With r2SCAN with HSE06 band edges, we obtain for Si_Ga in CuPt-ordered GaAs0.5P0.5 (Wyckoff position 3a (0, 0, 0)) a (0/+) charge transition level above the VBM of 1.84 eV and a (0/+) charge transition level below the CBM of 0.01 eV.
Calculations on the (001) surface of yttrium chromium silicide YCr2Si2 [I4/mmm] (terminated by half a layer of Y, with Si beneath) with r2SCAN yield a surface energy σ of 2.07 J m-2.
With HSE06, we obtain for V_Sb in PSbSr2Zn [P2_1/m] (remark: further charges may be stable) a (+/2+) charge transition level above the VBM of 0.01 eV, a (+/2+) charge transition level below the CBM of 0.98 eV, a (0/+) charge transition level above the VBM of 0.96 eV and a (0/+) charge transition level below the CBM of 0.03 eV.
Calculations on Mg_Cd in magnesium cadmium telluride MgCd2Te3 [Cc] (4a position (0.0, 0.42, 0.0), optimal growth conditions for forming this defect) with r2SCAN+rVV10 with HSE06 band edges yield a formation energy at the VBM for charge state 0 of 0.01 eV.
With r2SCAN+rVV10 with HSE06 band edges, we obtain for Al on Zn's site in ZnBeTe2 [Pmn21] a (-/+) charge transition level above the VBM of 1.96 eV and a (-/+) charge transition level below the CBM of 0.61 eV.
Calculations on the (001) surface of MgMo2O5 [Cmcm] (ending in O over Mo, from the bulk band edges) with HSE06 yield an ionization potential of 5.57 eV.
With r2SCAN, we obtain for a random alloy of AgAlS1.5Se0.5 [I-42d] an atomic volume of 22.0 Å3/atom.
With r2SCAN+rVV10, we obtain for the (10-110) surface of thallium terbium selenide TlTbSe2 [R-3m] (Se-terminated, with TlTb beneath, from the bulk band edges) (remark: 4f levels left out) a CBM depth below vacuum of 3.10 eV.
With RPA+ on HSE06's orbitals, we obtain for Co migration by the interstitial mechanism in WS2 (bulk 2H, charge +1, unpaired electrons: 2) (remark: In earlier runs, with structures that HSE06 relaxed itself, its barrier was 0.54 eV, so r2SCAN's may not suit this or the later methods; The program warned of gap_may_close; this method missed its lab check) a migration energy within the (0 0 1) plane of 0.42 eV.
With HSE06, we obtain for Cu on Mg's site in Mg3N2 [Ia-3] a (0/+) charge transition level above the VBM of 0.52 eV, a (0/+) charge transition level below the CBM of 2.23 eV, a (-/0) charge transition level above the VBM of 1.50 eV and a (-/0) charge transition level below the CBM of 1.25 eV.
With r2SCAN, we obtain for the (116) surface of strontium cadmium germanide Sr3Cd8Ge4 [I4/mmm] (CdGe2-terminated, with Sr3Cd6 beneath) a mean in-plane tensile surface stress of 1.1 N/m.
Calculations on the (011) surface of potassium platinum telluride K2PtTe2 [Immm] (K-terminated, with Te beneath) with r2SCAN+rVV10 yield a calculated band gap energy at the crystal face of 1.00 eV.
With HSE06, we obtain for the ordered Cs0.4Li0.6I (001) surface [C2/m] (terminated by half a layer of Li, with I beneath, from the bulk band edges) a CBM depth below vacuum of 1.79 eV.
Calculations on Li_Zn in MgSSeZn [P3m1] (growth conditions giving the lowest defect formation energy) with r2SCAN with HSE06 band edges yield a formation energy at the VBM for charge state +1 of 0.64 eV, a formation energy at the VBM for charge state 0 of 0.86 eV and a formation energy at the VBM for charge state -1 of 1.43 eV.
With r2SCAN+rVV10, we obtain for the silver magnesium aluminum selenide AgMg2AlSe4 [I-42m] a formation energy of -1.08 eV/atom.
Calculations on Ti on Al's site next to Zn on Al's site in α-Al2O3 [R-3c] with HSE06 yield a (2-/-) charge transition level above the VBM of 6.83 eV and a (2-/-) charge transition level below the CBM of 1.27 eV.
Calculations on V_As in orpiment (arsenic trisulfide) [P2_1/c] (at (0.38, 0.18, 0.01) on a 4e lattice site) with r2SCAN+rVV10 with HSE06 band edges yield a (0/+) charge transition level above the VBM of 1.07 eV, a (0/+) charge transition level below the CBM of 1.66 eV, a (-/0) charge transition level above the VBM of 1.36 eV, a (-/0) charge transition level below the CBM of 1.36 eV, a (3-/-) charge transition level above the VBM of 2.18 eV and a (3-/-) charge transition level below the CBM of 0.54 eV.
With r2SCAN, we obtain for the La_Zr–La_Hf complex in ordered Hf0.5Zr0.5O2 [Pc] (ordered alloy) (remark: the host may rearrange around La_Hf–La_Zr(+1)) a (0/+) charge transition level above the VBM of 0.02 eV.
Calculations on the (010) surface of SrCa6Ag2 intermetallic [C2/m] (SrCa6Ag2-terminated, with SrCa6Ag2 beneath) with r2SCAN yield a surface relaxation Δz of the outer Sr atoms (relative to the slab center, outward positive) of 0.18 Å, a surface relaxation Δz of the outer Ca atoms (relative to the slab center, outward positive) of -0.07 Å and a surface relaxation Δz of the outer Ag atoms (relative to the slab center, outward positive) of -0.14 Å.
Calculations on the rubidium hydroxide (130) surface [Cmc2_1] (RbH-terminated, with O beneath) with r2SCAN yield a surface relaxation Δz of the outer H atoms (relative to the slab center, outward positive) of 0.13 Å and a surface relaxation Δz of the outer Rb atoms (relative to the slab center, outward positive) of -0.21 Å.
Calculations on the barium tritelluride (110) surface [P-42_1m] (terminated by half a layer of Ba, with Te beneath) with r2SCAN+rVV10 yield a mean in-plane tensile surface stress of -0.1 N/m.
Calculations on V_Pd^{×} in Y3Mg3PdGa2 intermetallic [P-62m] (Pd-rich conditions) with r2SCAN yield an E_f (unrelaxed) of 2.61 eV.
With r2SCAN+rVV10, we obtain for the (001) surface of Cs3AsSe4 [Pnma] (ending in Se over 2 Cs, from the bulk band edges) a CBM depth below vacuum of 2.48 eV.
Calculations on V_O in low-temperature monoclinic barium bismuthate [P2_1/c] (at (0.21, 0.73, 0.46) on a 4e lattice site) with DD-RSH-CAM (remark: further charges may be stable) yield a (0/2+) charge transition level above the VBM of 0.41 eV and a (0/2+) charge transition level below the CBM of 0.47 eV.